Q: What does r2SCAN+rVV10 give for polar orthorhombic (Pca21) HfO2 with Y on 6.25% of the cation sites and compensating vacancies on 1.56% of the O sites (clamped to the polar phase's (001) plane at +1% biaxial strain, in its own lowest orientation, one quasi-random Hf30Y2O63 cell)?
A: The mean Bader charge on Y atoms is 2.24 e, the mean Bader charge on Hf atoms is 2.73 e and the mean Bader charge on O atoms is -1.37 e.